Computed values

Crystal, Space group, Functional, Shear modulus (Hill average) [GPa], Young's modulus (Hill average) [GPa], Highest zone-centre vibration of the computed cell [cm⁻¹], Energy of mixing from Mg6GeO8 and Zn6GeO8 in the Fm-3m structure [meV/atom], Poisson's ratio (Hill average), Longitudinal speed of sound in a polycrystal [km/s]
Mg5ZnGeO8, Immm, MACE-MPA-0 (machine-learned potential), 84.77, 209.4, 566.1, -2.367, 0.235, 7.667